{"compound": "amorphous HfO2 with 6.7 OH per nm²", "system": "reaction O-[C6H11]* + Ru(EtCp)2 → O-Ru(EtCp)* + [C6H11]EtCp (Ru(EtCp)2 = bis(ethylcyclopentadienyl)ruthenium) at a full inhibitor layer of 3-hexyne (bound by hexyne + H* → C6H11*; 2.5 per nm²), less one molecule per cell,, 1.19 nm² cell", "method": "r2SCAN+rVV10", "remark": "not checked against measurements; one patch of a glass that a learned potential made", "E_TS relative to the separated reactants [eV]": 2.45, "reaction energy to the adsorbed products, relative to the separated reactants [eV]": 1.51, "ΔE_r for non-interacting reactants going to non-interacting products [eV]": 2.71}
{"compound": "clean W(110) surface", "system": "reaction Hf(MeCp)2Me(OMe) → Hf(MeCp)2(OMe)* + Me* (Hf(MeCp)2Me(OMe) = methoxo(methyl)bis(methylcyclopentadienyl)hafnium) at a full inhibitor layer of trimethoxy(propyl)silane (bound by Si(nPr)(OMe)3 → SiC5H13O2* + CH2O* + ½ H2; 2.0 per nm²), 1.48 nm² cell", "method": "r2SCAN+rVV10", "remark": "not checked against measurements; an unconfirmed saddle; the inhibitors move aside, over an unknown barrier", "E_TS relative to the separated reactants [eV]": 0.99, "E_a from the adsorbed state [eV]": 2.11, "ΔE_TS, inhibited minus uninhibited surface, each at its best site [eV]": 4.08}
{"compound": "clean Ru(0001) surface", "system": "reaction [C5H14NSi]* + AlCl3 → Cl* + [C5H14NSi]AlCl2* at a full inhibitor layer of (dimethylamino)trimethylsilane (bound by SiMe3(NMe2) → SiC5H14N* + ½ H2; 1.9 per nm²), 1.57 nm² cell", "method": "r2SCAN+rVV10", "remark": "not checked against measurements; from a constrained structure, not a true saddle", "E_TS relative to the separated reactants [eV]": 0.37, "E_a from the adsorbed state [eV]": 1.83}
{"compound": "amorphous Al2O3 with 7.2 OH per nm²", "system": "reaction O-H* + WCl5 → O-WCl4* + HCl at a full inhibitor layer of acetylacetone (enol) (bound by Hacac + OH* → C5H7O2* + H2O; 3.6 per nm²), 1.11 nm² cell", "method": "HSE06-D3(BJ)//r2SCAN+rVV10", "remark": "not checked against measurements; a surface atom is drawn up, over an unknown barrier; an unconfirmed saddle; one patch of a glass that a learned potential made; the slab has a lower form", "E_TS relative to the separated reactants [eV]": 0.96, "E_a from the adsorbed state [eV]": 1.70, "ΔE_TS, inhibited minus uninhibited surface, each at its best site [eV]": 2.50}
{"compound": "amorphous SiO2 with 4.1 OH per nm²", "system": "reaction O-H* + HfCl4 → O-HfCl3* + HCl at a full inhibitor layer of methanesulfonic acid (bound by MeSO3H + OH* → CH3SO3* + H2O; 3.4 per nm²), less one molecule per cell,, 1.45 nm² cell", "method": "HSE06-D3(BJ)//r2SCAN+rVV10", "remark": "not checked against measurements; one patch of a glass that a learned potential made; the slab has a lower form", "E_TS relative to the separated reactants [eV]": -0.38, "E_a from the adsorbed state [eV]": 0.88, "ΔE_TS, inhibited minus uninhibited surface, each at its best site [eV]": 0.35, "reaction energy to the adsorbed products, relative to the separated reactants [eV]": -0.56, "ΔE_r for non-interacting reactants going to non-interacting products [eV]": -0.56}
{"compound": "OSG (SiCOH) with two methyl groups per three Si atoms (modeled as Si₂₇C₁₈O₄₅H₅₄)", "system": "reaction Si-CH3 + H2S → Si-SH + CH4 of one molecule with one Si-CH3 bond, mean over 3 typical bonds", "method": "r2SCAN on r2SCAN+rVV10 geometries", "remark": "barely checked against measurements; the glass is a bond-switching model; probably about 0.2 eV too low, to judge by coupled cluster on molecules", "energy of the activated complex relative to the free gas and the bare glass [eV]": 2.53, "reaction barrier measured from the molecule's most stable state beside the bond [eV]": 2.54}
{"compound": "bare C54-TiSi₂(001) slab", "system": "reaction butanal → C4H7O* + H* (by C-H scission), 1.57 nm² cell", "method": "RPBE//r2SCAN+rVV10", "remark": "r2SCAN+rVV10 missed its lab check on barriers; other bonds change too; the slab has a lower form", "E_TS relative to the separated reactants [eV]": -0.31}
{"compound": "amorphous Si3N4 with 4.3 NH2 and 4.3 NH per nm²", "system": "reaction Mo(CO)6 → Mo(CO)5* + CO at a full inhibitor layer of butyltrihydroxysilane (bound by Si(nBu)(OH)3 + NH2* → SiC4H11O3* + NH3; 3.4 per nm²), less one molecule per cell,, 1.16 nm² cell", "method": "rev-vdW-DF2//r2SCAN+rVV10", "remark": "not checked against measurements; from a constrained structure, not a true saddle; its edge-sharing tetrahedra may be unusually reactive; one patch of a glass that a learned potential made; the reference layer relaxed to a lower form; the slab has a lower form", "E_TS relative to the separated reactants [eV]": 0.97, "E_a from the adsorbed state [eV]": 1.71, "ΔE_TS, inhibited minus uninhibited surface, each at its best site [eV]": 0.31}
{"compound": "bare Cu(111)", "system": "reaction Hf(NEtMe)4 → C12H31HfN4* + H* (by C-H scission; Hf(NEtMe)4 = tetrakis(ethylmethylamido)hafnium) at a full inhibitor layer of ethanol (bound by EtOH → C2H5O* + ½ H2; 4.7 per nm²), 1.48 nm² cell", "method": "r2SCAN+rVV10", "remark": "not checked against measurements; an unconfirmed saddle; the inhibitors move aside, over an unknown barrier", "E_TS relative to the separated reactants [eV]": 0.92, "E_a from the adsorbed state [eV]": 1.65, "ΔE_TS, inhibited minus uninhibited surface, each at its best site [eV]": 2.24}
{"compound": "clean (100) surface of TiN", "system": "reaction Ru(chd)(CO)3 → Ru(chd)(CO)2* + CO* (Ru(chd)(CO)3 = tricarbonyl(1,3-cyclohexadiene)ruthenium) at a full inhibitor layer of acetic acid (bound by AcOH → C2H3O2* + ½ H2; 5.6 per nm²), less one molecule per cell,, 1.78 nm² cell", "method": "rev-vdW-DF2//r2SCAN+rVV10", "remark": "not checked against measurements; from a constrained structure, not a true saddle", "E_TS relative to the separated reactants [eV]": 0.53, "E_a from the adsorbed state [eV]": 1.55, "ΔE_TS, inhibited minus uninhibited surface, each at its best site [eV]": 1.00}